Simulation summary

When Ni4Au2Si7 (C2/m) (r2SCAN structure, axes b < c < a) is calculated with r²SCAN with spin–orbit coupling + Boltzmann transport with a constant mean free path (remark: the same calculation in r2SCAN missed its lab check; so anisotropic that a polycrystal's value can lie far from the mean), the apparent carrier concentration from the magnitude of the mean Hall coefficient at 295 K is 0.836 ×10²² cm⁻³ and the ratio of Hall mobility to mean free path (in nm) at 295 K is 3.00 cm²/(V s).

We ran PBEsol + Boltzmann transport with a constant mean free path on LaPt4Ge12 (Im-3) (r2SCAN structure) (remark: the same calculation in r2SCAN missed its lab check) and found that its apparent carrier concentration from the magnitude of the mean Hall coefficient at 295 K is 2.85 ×10²² cm⁻³ and its ratio of Hall mobility to mean free path (in nm) at 295 K is 1.30 cm²/(V s).

We ran r²SCAN + Boltzmann transport with a constant mean free path on Mo₃S₃Br (R-3, #148) (after r2SCAN structural relaxation) (remark: this method missed its lab check; the bands' parts of the mean Hall coefficient nearly cancel, so unequal scattering could change even its sign) and found that its apparent carrier concentration from the magnitude of the mean Hall coefficient at 295 K is 4.42 ×10²² cm⁻³ and its ratio of Hall mobility to mean free path (in nm) at 295 K is 0.379 cm²/(V s).

We ran r²SCAN with spin–orbit coupling + Boltzmann transport with a constant mean free path on SrAu₅ (P6/mmm, #191) (after r2SCAN structural relaxation) (remark: the same calculation in r2SCAN missed its lab check) and found that its apparent carrier concentration from the magnitude of the mean Hall coefficient at 295 K is 1.95 ×10²² cm⁻³ and its ratio of Hall mobility to mean free path (in nm) at 295 K is 2.21 cm²/(V s).

We ran LAK + Boltzmann transport with a constant mean free path on La₃HfSb₅ (P6₃/mcm, #193) (after r2SCAN structural relaxation) (remark: the same calculation in r2SCAN missed its lab check; without dispersion, so weakly bound layers or chains may lie too far apart; may not be converged; so anisotropic that a polycrystal's value can lie far from the mean) and found that its apparent carrier concentration from the magnitude of the mean Hall coefficient at 295 K is 0.736 ×10²² cm⁻³ and its ratio of Hall mobility to mean free path (in nm) at 295 K is 2.15 cm²/(V s).

When L12 Pt₃Ga (Pm-3m, #221) (after r2SCAN structural relaxation) is calculated with r²SCAN with spin–orbit coupling + Boltzmann transport with a constant mean free path (remark: the same calculation in r2SCAN missed its lab check; the lattice has imaginary phonons at 295 K in one or more functionals), the apparent carrier concentration from the magnitude of the mean Hall coefficient at 295 K is 3.97 ×10²² cm⁻³ and the ratio of Hall mobility to mean free path (in nm) at 295 K is 1.17 cm²/(V s).

We ran LAK + Boltzmann transport with a constant mean free path on SrNiSn₃ (I4mm, #107) (after r2SCAN structural relaxation) (remark: the same calculation in r2SCAN missed its lab check) and found that its apparent carrier concentration from the magnitude of the mean Hall coefficient at 295 K is 4.95 ×10²² cm⁻³ and its ratio of Hall mobility to mean free path (in nm) at 295 K is 0.627 cm²/(V s).

We ran r²SCAN with spin–orbit coupling + Boltzmann transport with a constant mean free path on WBe12 (I4/mmm) (r2SCAN structure) (remark: the same calculation in r2SCAN missed its lab check) and found that its apparent carrier concentration from the magnitude of the mean Hall coefficient at 295 K is 7.57 ×10²² cm⁻³ and its ratio of Hall mobility to mean free path (in nm) at 295 K is 0.335 cm²/(V s).